Simulation summary

Within r²SCAN+rVV10, pseudomorphic Os on W(100) (1 monolayer) (remark: the slab's magnetism may be an artefact) is found to have an electron work function of 4.64 eV, a nearest-neighbor distance from the first layer to substrate W of 2.56 Å, a QTAIM (Bader) charge per atom of the first layer of -0.78 e, an absolute Hirshfeld spin moment per atom of the top layer of 0.02 μ_B and a top-layer d-band center, ε_d − E_F of -1.66 eV. Magnesium substituting for zirconium in m-zirconia (in the q = -2 charge state) was studied in r²SCAN (remark: such values missed their lab check), where its O 1s initial-state CLS (binding-energy scale, perfect-crystal reference) of one atom at a distance of 2.5 Å from the defect centre equals -0.81 eV and its O 1s initial-state CLS (binding-energy scale, perfect-crystal reference) of one atom at a distance of 3.7 Å from the defect centre equals -0.33 eV. An O atom (bonded to 2 In and 2 Zn at 2.00 to 2.21 Å) in a-In–Ga–Zn–O with cation ratio In:Ga:Zn = 4:2:3 (defect-free, melt-quenched sample 1) was studied in r²SCAN (remark: such values missed their lab check; a learned potential made the glass), where its ¹⁷O quadrupolar coupling constant C_Q equals 2.80 MHz and its asymmetry parameter η of the electric field gradient tensor equals 0.84. Within optB88-vdW//rev-vdW-DF2, TaCl5 (space group C2/m) (remark: not checked against measurements; has imaginary modes) is found to have a harmonic ΔG of formation from Ta(s) + Cl2(g) at 200 °C and 1 bar Cl2 of -1.276 eV/atom, a harmonic ΔG of formation from Ta(s) + Cl2(g) at 300 °C and 1 bar Cl2 of -1.214 eV/atom and a harmonic ΔG of formation from Ta(s) + Cl2(g) at 400 °C and 1 bar Cl2 of -1.152 eV/atom. Ta (space group Im-3m) (in tension along [211], other stresses relaxed) was studied in r²SCAN, where its elastic strain energy per atom under a tensile strain of 12.5% equals 120.3 meV per atom, its elastic strain energy per atom under a tensile strain of 15% equals 157.4 meV per atom and its elastic strain energy per atom under a tensile strain of 16.2% equals 176.5 meV per atom. Within LDA, charge-compensated In-doped tetragonal HfO2 (P42/nmc) with In on 6.25% of cation sites and vacancies on 1.56% of O sites (film constrained in plane to the (111) net of the polar phase, biaxially strained by 0%, own lowest-energy orientation, alloy modeled by one Hf30In2O63 SQS) (remark: the same calculation in r2SCAN+rVV10 missed its lab check; the tetragonal cell is distorted, and is tetragonal only on average) is found to have a mean strain-clamped static permittivity, electronic plus ionic of 29.1, a static κ normal to the film at fixed strain, fourfold axis about 55° off the film normal of 30.0, a minimum principal static dielectric constant (clamped, constant strain) of 20.3, an intermediate principal value of the clamped static dielectric tensor of 31.4 and a largest principal static relative permittivity ε^S of 35.5. the gas-phase reaction between SiH2Cl2 and SiF2 yielding the insertion product SiH2ClSiClF2 was studied in r²SCAN-D4//ωB97X-D3(BJ) (remark: the same calculation in ωB97M-V missed its lab check on activation energies), where its Δ‡H at 298 K (singlet PES, referenced to separated reactants) equals 29.9 kJ/mol. GaPt3 (space group I4/mcm) (r²SCAN geometry) was studied in PBEsol + Boltzmann transport with a constant mean free path (remark: not checked against measurements; the lattice has imaginary phonons at 295 K in one or more functionals), where its orbital magnetoresistance with the field perpendicular to the current (three-axis average, field × mean free path = 100 T nm) equals 1.3 %, its orbital magnetoresistance with the field perpendicular to the current (three-axis average, field × mean free path = 1000 T nm) equals 31 %, its orbital Δρ/ρ (B ∥ I, three-axis average, Bℓ = 100 T nm) equals 0.76 % and its orbital Δρ/ρ (B ∥ I, three-axis average, Bℓ = 1000 T nm) equals 18 %. Cu at the Σ13 (31-40) symmetric tilt grain boundary about [0001] in hcp Ru (solute coverage of one atom per 0.83 nm²) was studied in RPBE (remark: the same calculation in r2SCAN missed its lab check), where its E_seg at the most favorable segregation site, relative to a substitutional site in bulk Ru (negative if bound) equals -0.64 eV. N on Si's site next to interstitial C in diamond cubic Si (space group Fd-3m) (charge -1, C1 symmetry, local vibrational mode: the 5th highest of 5) was studied in r²SCAN, where its mode kinetic energy fraction on the defect C equals 0.75, its fraction of the mode's kinetic energy on a Si atom 2.00 Å from the defect's C atom (larger fraction of 2 such atoms) equals 0.11, its mode KE fraction on one Si (1.75 Å from defect N) equals 0.03, its mode KE fraction on one Si (1.96 Å from defect C) equals 0.03, its kinetic energy fraction of the mode localized on the smaller contributor of the 2 Si neighbors at 2.00 Å from the defect C equals 0.03 and its angular deviation from ⟨110⟩ of the motion of the carbon atom in the defect equals 16 deg. Within ωB97M-V//ωB97X-D3(BJ), the electron-induced heterolysis LaCl2(SH) → LaCl2⁺ + SH⁻ in the gas phase (remark: not checked against measurements) is found to have a thermodynamic threshold energy at 0 K of 7.64 eV. Within harmonic transition-state theory on optB88-vdW//rev-vdW-DF2, the reaction Ti(NH2)(HF)F* → Ti(NH2)F* + HF* on N/Ti-terminated TiN(100) (remark: the same calculation in rev-vdW-DF2 missed its lab check on barriers; freeing the products takes more than this barrier; a reactant or product has no intact minimum) is found to have a log10 of the forward rate constant in s⁻¹ at 200 °C of 10.8, a log10 of the forward rate constant in s⁻¹ at 300 °C of 11.2 and a log10 of the forward rate constant in s⁻¹ at 400 °C of 11.4. The reaction AlH2* + F* + SiH4(g) → AlH3* + SiH3F(g) at a top Al atom (originally bonded to 3 O and 3 F) on fluorinated α-Al2O3 (0001) surface with an F coverage of 15.3 nm⁻² (in-plane supercell area: 1.37 nm2) was studied in rev-vdW-DF2//r²SCAN+rVV10 (remark: not checked against measurements), where its ligand uptake energy (negative = exothermic) equals 0.91 eV. Within optB88-vdW//rev-vdW-DF2, the dissociation step *CHCHCC → *CHCC + *CH on the (111) facet of Cu (remark: not checked against measurements) is found to have an energy of reaction with all species adsorbed separately of 1.63 eV. monoclinic P21/c Hf0.5Zr0.5O2 co-doped with Ga (12.5%) and Nb (12.5%) on the cation sublattice (no applied stress, one SQS realization with cell contents Hf12Zr12Ga4Nb4O64) was studied in LDA (remark: not checked against measurements), where its mean electronic dielectric constant equals 5.34. Si dangling bond with two Si and one O back bonds near the Si(001)/SiO2 interface (1.2 Å into the Si from interface 1, total charge 0, reaction: Si• + NH3 → Si-NH2 + H) was studied in RPBE (remark: one path at one site in one model; the released atom ends up bonded, not free; an end point may not be fully relaxed; more than one step, with one saddle converged; the path dips below its end; not checked against measurements), where its reverse activation energy equals 0.60 eV. a pair of neutral Zr and La atoms in vacuum (lowest state found, E(AB) − E(A) − E(B)) was studied in scalar-relativistic ωB97M-V (remark: not checked against measurements), where its pair potential V(r) at r = 0.35 Å equals 8559.9 eV, its pair potential V(r) at r = 0.4 Å equals 5878.0 eV, its pair potential V(r) at r = 0.45 Å equals 4220.9 eV, its pair potential V(r) at r = 0.5 Å equals 3128.1 eV, its pair potential V(r) at r = 0.6 Å equals 1786.7 eV and its pair potential V(r) at r = 0.7 Å equals 1036.1 eV. Within RPBE + transition-state theory with r²SCAN vibrations, an aluminum self-interstitial in niobium trialuminide (space group I4/mmm) (Al3Ti-type structure) (remark: the same calculation in r2SCAN missed its lab check on diffusion in compounds) is found to have a lg D of the defect itself, ⊥ c, 300 °C, D in cm² s⁻¹ of -11.0. Silicon substituting for hafnium in monoclinic hafnium oxide (space group P2_1/c) (charge -1, spin 1/2, about C1 symmetry, nucleus: O with 1 Si at 1.70 Å and 2 Hf at 2.13 Å, 1.7 Å from the atom with the most spin) was studied in PBEsol on HSE06 geometries, where its isotropic ¹⁷O hyperfine constant A_iso equals -28.6 MHz, its ¹⁷O anisotropic hfi parameter (A∥ − a)/2 equals -7.37 MHz, its ¹⁷O C_Q equals 2.32 MHz and its ∫(ρ↑ − ρ↓) dV over the atom's Voronoi cell equals 0.046 electrons. Within DD-PBE0 on HSE06 geometries, manganese substituting for gallium in monoclinic gallium oxide (charge +1, spin 3/2, on the Ga site with 6 O at a mean 2.00 Å, about Cs symmetry, nucleus: Ga with 4 O at 1.82 to 1.87 Å, 3.35 Å from the atom with the most spin, mean of 2 alike) is found to have a ⁶⁹Ga nuclear quadrupole coupling eQV_zz/h of 17.3 MHz and a ∫(ρ↑ − ρ↓) dV over the atom's Voronoi cell of 0.003 electrons. An O atom (bonded to 1 In and 2 Ga at 1.82 to 2.08 Å) in a-In-Ga-O (cation ratio In:Ga = 1:2) (defect-free, melt-quenched sample 2) was studied in LAK on r²SCAN geometries (remark: such values missed their lab check; a learned potential made the glass), where its ¹⁷O quadrupolar coupling constant C_Q equals 4.55 MHz. Within r²SCAN, Si on Ga's site in zinc-blende GaP (space group F-43m) is found to have a number of unpaired electrons (q = +1) of 0.0, a number of unpaired electrons (q = 0) of 1 and a Si local moment for q = 0 (PAW sphere) of 0.08 μ_B. Within r²SCAN+rVV10, polar orthorhombic (Pca21) HfO2 with Sc on 6.25% of the cation sites and Ta on 6.25% of the cation sites (stress-free, one quasi-random Hf28Sc2Ta2O64 cell, uniform polarization reversal through the tetragonal structure) is found to have a mean anion displacement between the two polarization states, relative to the cations of 0.572 Å and a path-averaged Z* per anion of -1.95 e. the aqueous oxidation of the Si-H bond of SiH(SiH3)2-H (a cluster model of silicon) by H2O2 with NH3 (3 further explicit waters, etchant at 1 mol/L, its parts already together, an alternative to the lowest path found, one-step oxidation) was studied in r²SCAN-D4/SMD//B3LYP-D4 (remark: this method missed its lab check), where its Gibbs energy of activation at 25 °C taken as the largest increase from the reactants or any preceding minimum equals 65.2 kJ/mol.